| compound | system | theory | remark | isotropic hyperfine parameter a(⁶⁹Ga) [MHz] | ⁶⁹Ga anisotropic hyperfine parameter b (A∥ = a + 2b) [MHz] |
|---|---|---|---|---|---|
| beta-gallium oxide | complex formed by Ga-site Al and an O interstitial (Al_{Ga}–O_{i}), charge -1, spin 1/2, on the Ga site with 6 O at a mean 2.00 Å, about C1 symmetry, nucleus: Ga with 5 O at 1.87 to 2.00 Å, 2.0 Å from the atom with the most spin | PBEsol on HSE06 geometries | this charge is never the stable one; the isotropic part lacks core polarization | -64.6 | -0.77 |
| zincblende gallium arsenide | complex formed by As-site N and an As vacancy defect (N_{As}–Vac_{As}), charge 0, spin 1/2, about C1 symmetry, nucleus: Ga with 3 As at 2.49 to 2.60 Å and 1 Ga at 2.90 Å, 4.12 Å from the atom with the most spin | r²SCAN on HSE06 geometries | this charge is never the stable one; the isotropic part lacks core polarization; in a test radical the isotropic part was over 25% off the all-electron value | 315 | 8.00 |